DFT results

Ni6IrSb (space group Fm-3m) by r2SCAN meta-GGA -> crystal density 11.43 g/cm3, decomposition energy (negative if stable) 78 meV/atom, E_coh per atom 4.70 eV/atom, total density of states (TDOS) at EF 0.93 per eV per atom
H2LiP3 (space group Pna21) by r2SCAN meta-GGA -> crystal density 1.68 g/cm3, E_coh per atom 2.97 eV/atom
In3N (space group Imm2) by DFT-LDA -> crystal density 7.41 g/cm3, decomposition energy (negative if stable) 194 meV/atom, total density of states (TDOS) at EF 0.33 per eV per atom
KSc2HfTaN5 (space group R3m) by r2SCAN+rVV10 -> crystal density 7.52 g/cm3, decomposition energy (negative if stable) 56 meV/atom, E_coh per atom 6.58 eV/atom, total density of states (TDOS) at EF 0.16 per eV per atom
LiCu7Mo3O16(ClO4) (space group P1) by HSE06 hybrid DFT -> crystal density 4.26 g/cm3
GaRh3O6 (space group R3) by r2SCAN meta-GGA -> crystal density 7.59 g/cm3, decomposition energy (negative if stable) 33 meV/atom, E_coh per atom 4.79 eV/atom
Fe2NiO8P2 (space group P21/c) by r2SCAN+U -> crystal density 4.04 g/cm3, decomposition energy (negative if stable) -7 meV/atom
Ca3GaN3 (space group P63/m) by r2SCAN meta-GGA -> crystal density 3.44 g/cm3, decomposition energy (negative if stable) -8 meV/atom, E_coh per atom 4.31 eV/atom
Hf5Si3 (space group Pnma) by r2SCAN meta-GGA -> crystal density 10.86 g/cm3, decomposition energy (negative if stable) 87 meV/atom, E_coh per atom 6.46 eV/atom, total density of states (TDOS) at EF 0.40 per eV per atom; vs observed: Hf5Si3 (D8_8, P63/mcm): density = 10.8 g/cm³ (possibly stabilised by C, N, O or B impurities, X-ray density)
ordered W0.5Mo0.5NiP2 (space group P-6m2) by r2SCAN meta-GGA -> crystal density 8.07 g/cm3, decomposition energy (negative if stable) 0 meV/atom, E_coh per atom 5.12 eV/atom, total density of states (TDOS) at EF 0.25 per eV per atom
Ni2O7Tm2 (space group Fd-3m) by r2SCAN+U -> crystal density 8.25 g/cm3, decomposition energy (negative if stable) 44 meV/atom
Ca3Li4N6Si2 (space group C2/m) by r2SCAN meta-GGA -> crystal density 2.86 g/cm3, decomposition energy (negative if stable) 8 meV/atom, E_coh per atom 4.53 eV/atom
Al2Co3Y (space group P6222) by r2SCAN meta-GGA -> crystal density 5.84 g/cm3, decomposition energy (negative if stable) 83 meV/atom, E_coh per atom 4.56 eV/atom, total density of states (TDOS) at EF 0.81 per eV per atom
LaSi (space group Cmcm) by r2SCAN meta-GGA -> crystal density 5.35 g/cm3, decomposition energy (negative if stable) -33 meV/atom, E_coh per atom 5.11 eV/atom, total density of states (TDOS) at EF 0.46 per eV per atom; vs observed: LaSi (Pnma): density = 5.43 g/cm³ (X-ray)
LiO2Pr (space group P21/c) by r2SCAN meta-GGA -> crystal density 5.87 g/cm3, decomposition energy (negative if stable) -7 meV/atom
ScGeSe (space group P4/nmm) by r2SCAN+rVV10 -> crystal density 5.61 g/cm3, decomposition energy (negative if stable) 118 meV/atom, E_coh per atom 4.87 eV/atom, total density of states (TDOS) at EF 0.35 per eV per atom
H10O16SV8 (space group P-1) by r2SCAN meta-GGA -> crystal density 3.54 g/cm3, E_coh per atom 5.01 eV/atom
O7Re2 (space group P21/c) by r2SCAN meta-GGA -> crystal density 5.85 g/cm3, decomposition energy (negative if stable) 7 meV/atom, E_coh per atom 5.52 eV/atom; vs observed: O7Re2 (P212121): density = 6.103 g/cm³ (298 K); O7Re2 (rhombic, P212121): cohesive energy = 5.2299 eV per atom (0 K)
As2Fe3Mn3P (space group P-62m) by r2SCAN meta-GGA -> crystal density 7.59 g/cm3, decomposition energy (negative if stable) 33 meV/atom, E_coh per atom 3.99 eV/atom, total density of states (TDOS) at EF 0.35 per eV per atom
ClInS (space group R3m) by r2SCAN+rVV10 -> crystal density 4.11 g/cm3, decomposition energy (negative if stable) 18 meV/atom, E_coh per atom 3.41 eV/atom
K4PdPtAs4 (space group C2/m) by r2SCAN+rVV10 -> crystal density 4.60 g/cm3, decomposition energy (negative if stable) 2 meV/atom, E_coh per atom 3.26 eV/atom
HgBeTe2 (space group I-42d) by r2SCAN+rVV10 -> crystal density 6.97 g/cm3, decomposition energy (negative if stable) 13 meV/atom, E_coh per atom 2.71 eV/atom
BaCu4Se3 (space group Cmcm) by r2SCAN meta-GGA -> crystal density 6.52 g/cm3, decomposition energy (negative if stable) 9 meV/atom, E_coh per atom 3.86 eV/atom
BiInSn6Te8 (space group Fm-3m) by r2SCAN+rVV10 -> crystal density 6.68 g/cm3, E_coh per atom 3.16 eV/atom, total density of states (TDOS) at EF 0.003 per eV per atom